Simulation summary

product complex of the vapor-phase ligand redistribution W(CH₃)₆ + AlH₃ → WH(CH₃)₅ + AlH₂(CH₃), spin multiplicity 1
functional: r2SCAN-D4//ωB97X-D3(BJ)
remark: not checked against measurements
enthalpy relative to the separated reactants at 298 K: -178.5 kJ mol⁻¹

reactant complex of the gas-phase ligand exchange Pt(CH3)3Cp + AlCl3 → Pt(CH3)3Cl + AlCpCl2, spin multiplicity 1
functional: ωB97M-V//ωB97X-D3(BJ)
remark: not checked against measurements
enthalpy relative to the separated reactants at 298 K: -66.2 kJ mol⁻¹